First-principles data

## 4H-SiC, substitutional Be on the Si site (Be_Si), 4H polytype, charge -1, spin 1/2, on the hexagonal site of Si, about Cs symmetry, nucleus: Si with 4 C at 1.85 to 1.90 Å, 1.85 Å from the atom with the most spin, mean of 2 alike
HSE results
remark: the isotropic part lacks core polarization
isotropic hyperfine constant a(²⁹Si): 27.2 MHz
axial component b of the ²⁹Si hyperfine tensor (A∥ = a + 2b): 0.80 MHz

## diamond cubic Si in Fd-3m, Ga on Si's site next to interstitial Cr, charge +1, spin 2, about Cs symmetry, nucleus: Si with 3 Si at 2.34 to 2.39 Å, 1 Ga at 2.45 Å and 1 Cr at 2.76 Å, 2.76 Å from the atom with the most spin
r²SCAN on HSE06 geometries results
remark: the isotropic part lacks core polarization
isotropic hyperfine constant a(²⁹Si): -2.97 MHz
axial component b of the ²⁹Si hyperfine tensor (A∥ = a + 2b): -2.45 MHz

## β-Si3N4, substitutional Ti on the Si site neighboring antisite Si on the N sublattice (Ti_Si–Si_N), charge +3, spin 1, on the N site with 3 Si at a mean 1.74 Å, about Cs symmetry, nucleus: Si with 4 N at 1.70 to 1.76 Å, 2.8 Å from the atom with the most spin
PBEsol on HSE06 geometries results
remark: the isotropic part lacks core polarization
isotropic hyperfine constant a(²⁹Si): -1.79 MHz
axial component b of the ²⁹Si hyperfine tensor (A∥ = a + 2b): -0.65 MHz